Within transition-state theory on HSE06-D3(BJ)//r2SCAN+rVV10, the reaction Ru(chd)(CO)3 → RuC9H8O3(NH2)* (in which the surface's Si-N bond parts, with what it took from the surface in brackets; Ru(chd)(CO)3 = tricarbonyl(1,3-cyclohexadiene)ruthenium) at a full inhibitor layer of acetylacetone (enol) (bound by Hacac + NH2* → C5H7O2* + NH3; 3.4 per nm²), less one molecule per cell, on amorphous Si3N4 with 4.3 NH2 and 4.3 NH per 100 Å² of surface (in-plane cell area 1.16 nm², pressure of the gas 10 Pa) (remark: not checked against measurements; a lower path may exist; its edge-sharing tetrahedra may be unusually reactive; one patch of a glass that a learned potential made; the slab has a lower form; with estimated vibrations) is found to have a log10(k/s⁻¹) from the adsorbed state at 250 °C of -7.0.

Within transition-state theory on HSE06-D3(BJ)//r2SCAN+rVV10, the reaction O-H* + Si2H6 → O-SiH3* + SiH4 on a-SiO2 (4.1 OH/nm²) (in-plane cell area 1.45 nm², pressure of the gas 10 Pa) (remark: r2SCAN+rVV10 missed its lab check on sticking probabilities; a higher saddle may lie on the way; an unconfirmed saddle; one patch of a glass that a learned potential made; the slab has a lower form; with estimated vibrations) is found to have a log10(k/s⁻¹) from the adsorbed state at 250 °C of -6.2.